[DFT (r2SCAN)] L12 Pt3Ag (Pm-3m), Sc substituting for Pt, 1 in 24: substitutional energy = -3.50 eV
[hybrid DFT (HSE06)] neodymium nickel antimonide NdNiSb2 (No. 129): calculated E_gap = 0.00 eV